Relaxed structures from a DFT study of CH3OH adsorbed on Ru(0001) precovered with 9.8 O per nm²

They can include metastable forms and reference structures, such as a clean host or a free molecule. Learned potentials proposed many of the starting structures, and made any amorphous part.

A slab (CH4O11Ru64), relaxed in rev-vdW-DF2 with the first 32 atoms held:
80
Lattice="10.8425 0 0 -5.4212 9.3898 0 0 0 25" pbc="T T F"
Ru 0 1.565 6
Ru 2.711 1.565 6
Ru 5.421 1.565 6
Ru 8.132 1.565 6
Ru -1.355 3.912 6
Ru 1.355 3.912 6
Ru 4.066 3.912 6
Ru 6.777 3.912 6
Ru -2.711 6.26 6
Ru 0 6.26 6
Ru 2.711 6.26 6
Ru 5.421 6.26 6
Ru -4.066 8.607 6
Ru -1.355 8.607 6
Ru 1.355 8.607 6
Ru 4.066 8.607 6
Ru 1.355 0.783 8.138
Ru 4.066 0.783 8.138
Ru 6.777 0.783 8.138
Ru 9.487 0.783 8.138
Ru 0 3.13 8.138
Ru 2.711 3.13 8.138
Ru 5.421 3.13 8.138
Ru 8.132 3.13 8.138
Ru -1.355 5.477 8.138
Ru 1.355 5.477 8.138
Ru 4.066 5.477 8.138
Ru 6.777 5.477 8.138
Ru -2.711 7.825 8.138
Ru 0 7.825 8.138
Ru 2.711 7.825 8.138
Ru 5.421 7.825 8.138
Ru 5.417 1.576 10.244
Ru 8.133 1.58 10.24
Ru -1.374 3.923 10.226
Ru 4.082 3.927 10.231
Ru -0.012 6.251 10.239
Ru 2.723 6.254 10.243
Ru -4.071 8.585 10.232
Ru -1.368 8.606 10.243
Ru 4.078 8.6 10.244
Ru -0.011 1.565 10.304
Ru 2.721 1.558 10.3
Ru 1.349 3.921 10.304
Ru 6.775 3.894 10.31
Ru -2.695 6.27 10.307
Ru 5.403 6.27 10.315
Ru 1.353 8.609 10.341
Ru 4.099 0.766 12.401
Ru 6.776 0.794 12.413
Ru 9.454 0.763 12.4
Ru 1.354 0.882 12.449
Ru 2.621 3.079 12.446
Ru 5.411 3.138 12.404
Ru 8.14 3.14 12.399
Ru -1.359 5.465 12.396
Ru 1.357 5.516 12.398
Ru 4.071 5.465 12.408
Ru 6.79 5.471 12.385
Ru -2.721 7.83 12.404
Ru -0.009 7.821 12.411
Ru 2.72 7.82 12.41
Ru 5.434 7.825 12.411
Ru 0.077 3.085 12.47
O 4.045 3.897 13.637
O -4.063 8.624 13.638
O 5.426 1.579 13.665
O 8.128 1.581 13.659
O -1.373 3.923 13.668
O -0.015 6.256 13.656
O 2.724 6.255 13.664
O -1.362 8.599 13.662
O 4.076 8.598 13.665
O 1.356 2.347 13.848
O 7.051 5.507 14.579
H 7.787 4.902 14.808
H 5.274 6.204 15.341
H 5.525 4.44 15.577
C 6.006 5.428 15.589
H 6.459 5.639 16.566

A slab (CH4O11Ru64), relaxed in rev-vdW-DF2 with the first 32 atoms held:
80
Lattice="10.8425 0 0 -5.4212 9.3898 0 0 0 25" pbc="T T F"
Ru 0 1.565 6
Ru 2.711 1.565 6
Ru 5.421 1.565 6
Ru 8.132 1.565 6
Ru -1.355 3.912 6
Ru 1.355 3.912 6
Ru 4.066 3.912 6
Ru 6.777 3.912 6
Ru -2.711 6.26 6
Ru 0 6.26 6
Ru 2.711 6.26 6
Ru 5.421 6.26 6
Ru -4.066 8.607 6
Ru -1.355 8.607 6
Ru 1.355 8.607 6
Ru 4.066 8.607 6
Ru 1.355 0.783 8.138
Ru 4.066 0.783 8.138
Ru 6.777 0.783 8.138
Ru 9.487 0.783 8.138
Ru 0 3.13 8.138
Ru 2.711 3.13 8.138
Ru 5.421 3.13 8.138
Ru 8.132 3.13 8.138
Ru -1.355 5.477 8.138
Ru 1.355 5.477 8.138
Ru 4.066 5.477 8.138
Ru 6.777 5.477 8.138
Ru -2.711 7.825 8.138
Ru 0 7.825 8.138
Ru 2.711 7.825 8.138
Ru 5.421 7.825 8.138
Ru 4.051 3.914 10.247
Ru -1.357 8.587 10.249
Ru -0.006 1.586 10.266
Ru 2.694 1.584 10.308
Ru 5.424 1.57 10.271
Ru 8.133 1.571 10.278
Ru -1.336 3.921 10.254
Ru 1.349 3.894 10.271
Ru 6.772 3.901 10.265
Ru -2.704 6.275 10.287
Ru -0.012 6.278 10.3
Ru 2.719 6.273 10.261
Ru 5.401 6.263 10.303
Ru -4.056 8.6 10.25
Ru 1.36 8.592 10.261
Ru 4.05 8.594 10.266
Ru 1.359 0.812 12.425
Ru 4.028 0.792 12.361
Ru 9.493 0.785 12.427
Ru 6.785 0.896 12.423
Ru 2.751 3.08 12.439
Ru 5.487 3.07 12.394
Ru 8.042 3.1 12.393
Ru -1.376 5.523 12.36
Ru 1.344 5.493 12.425
Ru 4.089 5.488 12.411
Ru 6.763 5.507 12.358
Ru -2.684 7.78 12.414
Ru -0.031 7.814 12.43
Ru 5.428 7.791 12.406
Ru -0.006 3.128 12.47
Ru 2.709 7.824 12.468
O 1.377 3.921 13.648
O 4.167 3.88 13.632
O -1.462 4.009 13.601
O -4.034 8.55 13.628
O 1.311 8.678 13.62
O -0.017 1.558 13.684
O 2.717 6.242 13.672
O 4.088 8.601 13.656
O -1.372 8.664 13.651
O 6.772 2.423 13.833
O 6.818 5.223 14.542
H 6.755 4.254 14.708
H 4.959 5.742 15.396
H 6.243 7.008 15.391
C 6.03 5.943 15.533
H 6.363 5.621 16.528

A slab (CH4O11Ru64), relaxed in rev-vdW-DF2 with the first 32 atoms held:
80
Lattice="10.8425 0 0 -5.4212 9.3898 0 0 0 25" pbc="T T F"
Ru 0 1.565 6
Ru 2.711 1.565 6
Ru 5.421 1.565 6
Ru 8.132 1.565 6
Ru -1.355 3.912 6
Ru 1.355 3.912 6
Ru 4.066 3.912 6
Ru 6.777 3.912 6
Ru -2.711 6.26 6
Ru 0 6.26 6
Ru 2.711 6.26 6
Ru 5.421 6.26 6
Ru -4.066 8.607 6
Ru -1.355 8.607 6
Ru 1.355 8.607 6
Ru 4.066 8.607 6
Ru 1.355 0.783 8.138
Ru 4.066 0.783 8.138
Ru 6.777 0.783 8.138
Ru 9.487 0.783 8.138
Ru 0 3.13 8.138
Ru 2.711 3.13 8.138
Ru 5.421 3.13 8.138
Ru 8.132 3.13 8.138
Ru -1.355 5.477 8.138
Ru 1.355 5.477 8.138
Ru 4.066 5.477 8.138
Ru 6.777 5.477 8.138
Ru -2.711 7.825 8.138
Ru 0 7.825 8.138
Ru 2.711 7.825 8.138
Ru 5.421 7.825 8.138
Ru 4.055 3.912 10.238
Ru -4.066 8.598 10.25
Ru -0.004 1.576 10.267
Ru 2.699 1.591 10.308
Ru 5.424 1.579 10.263
Ru 8.136 1.563 10.287
Ru -1.335 3.92 10.264
Ru 1.356 3.894 10.271
Ru 6.77 3.901 10.265
Ru -2.698 6.267 10.303
Ru -0.023 6.282 10.253
Ru 2.707 6.272 10.303
Ru 5.41 6.264 10.284
Ru -1.343 8.592 10.261
Ru 1.347 8.591 10.261
Ru 4.064 8.59 10.25
Ru 1.364 0.808 12.434
Ru 4.035 0.799 12.354
Ru 9.502 0.775 12.438
Ru 6.78 0.895 12.421
Ru 2.757 3.107 12.426
Ru 5.482 3.072 12.399
Ru 8.039 3.092 12.391
Ru -1.382 5.504 12.415
Ru 1.358 5.504 12.424
Ru 4.073 5.51 12.354
Ru 6.782 5.504 12.356
Ru -2.712 7.805 12.4
Ru 2.74 7.802 12.415
Ru 5.4 7.758 12.417
Ru 0.005 3.1 12.482
Ru -0.005 7.823 12.473
O -1.478 3.917 13.613
O 4.152 3.978 13.614
O -4.06 8.538 13.63
O -1.397 8.702 13.641
O 1.396 8.676 13.611
O -0.004 1.535 13.702
O 1.435 3.925 13.65
O -0.013 6.243 13.691
O 4.065 8.544 13.673
O 6.766 2.42 13.834
O 6.841 5.217 14.541
H 6.789 4.248 14.708
H 4.986 5.722 15.408
H 6.263 6.997 15.397
C 6.058 5.931 15.536
H 6.397 5.609 16.53
